Computed values

crystal, case, theory, remark, result
TiO2 in the rutile structure with Al on 2 of the Ti sites and 1 O site left vacant in 8 formula units, "most stable configuration found, (101)-oriented film at 50% of the strain needed to lattice-match SnO2, P1 symmetry, axes of the ideal rutile cell", r²SCAN+rVV10, not checked against measurements, lattice constant a 4.618 Å; lattice constant b 4.641 Å; lattice constant c 2.937 Å; volume per formula unit 31.44 Å³; largest deviation of a cell angle from 90° 1.9 degrees
gaseous Hf(SiH3)F3, -, ωB97X-D3(BJ), -, dipole moment 0.34 D